compound & symmetry & system & method & remark & result \\
\hline
trigonal Sn3ReS6Se2 & P3m1, no. 156 & - & PBE+D3(BJ) & - & electronic DOS in a window of about ±0.4 eV centered on the Fermi energy 0.275 states/eV per atom \\
CsAg3O2 & P-3m1 & +1.6% biaxial strain in the (0001) plane & PET-OMat-S (machine-learned potential) & - & ΔE vs. the undeformed cell 1.766 meV per atom; mean biaxial stress (tension positive) 0.604 GPa \\
titanium orthosilicate (TiSiO$_4$) & C2 & +1% biaxial strain in the (001) plane & WC & - & V/N 21 A^3/atom \\
ordered PbTe$_{0.5}$S$_{0.5}$ & P4/mmm & +3.6% shear strain between [110] and [001] & GGA-PBE & without LO-TO splitting & highest Γ-point phonon frequency 87 cm-1 \\
ordered MoS$_{1.5}$Se$_{0.5}$ & - & 2D form, +1% biaxial strain in its plane & GGA-PBEsol & doubtful & IP 6.0 eV \\
Ti$_2$W$_3$Cu & C2 & - & r²SCAN & - & calculated band gap 0.0 eV \\
Co$_2$NiIn & I4/mmm & +1.2% biaxial strain in the (001) plane & r²SCAN & - & total magnetic moment per atom 1.0 μ_B/atom \\
Os$_4$HgPb & P-6m2 & - & MACE-MPA-0 (machine-learned potential) & - & enthalpy of formation 1.3 eV/atom \\
GeBiSbTe4 & - & two-dimensional (2D) nanosheet, +3% uniaxial strain along a shortest lattice vector & GGA-PBE & doubtful & IP 4.6 eV \\
PtCoNi2B2 & Fmm2 & - & WC & - & total magnetic moment per atom 0.2 μ_B/atom \\
ScInGa$_2$O$_6$ & Cm & -1% biaxial strain in the (001) plane & SevenNet-0+D3(BJ) (machine-learned potential) & - & V/N 12 A^3/atom \\
Au$_4$GeSiSb$_4$ & Amm2 & on the lattice of Au4PbSiSb4 & GGA-PBEsol & doubtful & electronic DOS in a window of about ±0.2 eV centered on the Fermi energy 0.480 states/eV per atom \\
ZrS2 & - & sheet, -0.75% uniaxial strain along a shortest lattice vector & DFT-LDA & - & IP 6.5 eV \\
InOH & Fddd & - & BLYP & - & G$_H$ 51.69 GPa; Young's modulus (Voigt–Reuss–Hill average) 131.6 GPa \\
Cs$_2$HgPBr$_6$ & P4/mmm & - & SevenNet-l3i5 (machine-learned potential) & - & V/N 35 A^3/atom \\
L12 Au$_3$Ni & Pm-3m & - & GGA-PBEsol & - & average electron speed at the Fermi level 4.967 10⁵ m/s; G$_H$ 29.49 GPa; Young's modulus (Voigt–Reuss–Hill average) 83.98 GPa; second-order elastic constant C$_{11}$ 206.0 GPa; second-order elastic constant C$_{12}$ 172.3 GPa; second-order elastic constant C$_{44}$ 42.87 GPa \\